Crystal & Symmetry & Functional & Result \\
\hline
Li6SeS2 & Immm & DFT-PBE & density 2.09 g/cm3; ΔE vs. competing phases 5 meV/atom; cohesion energy 3.37 eV/atom \\
TiCoH & Pmma & DFT (r2SCAN) & total magnetic moment per atom 0.00 μ_B/atom \\